DFT results

Formula & Space group & Functional & Result \\
\hline
Fe2Ni5Al & I4/mmm & r2SCAN & ρλ along the worst axis 13.2 ×10⁻¹⁶ Ω m²; transport spin polarisation 49 % \\
Mg2Pt2Ga3 & C2/m & r2SCAN & ρλ along the worst axis 27.3 ×10⁻¹⁶ Ω m² \\
Ga$_3$InZn$_3$ & P6$_3$/mmc & r2SCAN & ρλ along the worst axis 13.1 ×10⁻¹⁶ Ω m² \\
B$_3$CrMo & Cmcm & r2SCAN & ρλ along the worst axis 32.2 ×10⁻¹⁶ Ω m² \\